First-principles data

Formula & Symmetry & System & Method & Remark & Fermi contact hyperfine constant for ¹⁹F [MHz] & Axial component b of the fluorine-19 hyperfine interaction (A∥ = a_iso + 2b) [MHz] & Voronoi atomic spin population ρ [electrons] \\
\hline
HfO2 & Pca21 & F on O's site next to Sc on Hf's site, charge +1, spin 1/2, on the O site with 3 Hf at a mean 2.10 Å, about C1 symmetry, nucleus: F with 1 Sc at 2.15 Å, 2 Hf at 2.24 to 2.26 Å and 1 O at 2.47 Å, part of the defect, 2.96 Å from the atom with the most spin & DD-PBE0 on HSE06 geometries & a lower, rearranged state exists; the electron may be partly the host's own & -2.37 & 1.85 & -0.001 \\
baddeleyite (ZrO2) & - & F–Al complex (F_i–Al_Zr), charge -1, spin 1/2, about C1 symmetry, nucleus: F with 3 Zr at 2.15 to 2.64 Å and 3 O at 2.40 to 2.44 Å, part of the defect, 2.4 Å from the atom with the most spin & DD-PBE0 on HSE06 geometries & this charge is never the stable one & -6.15 & -2.87 & 0.000 \\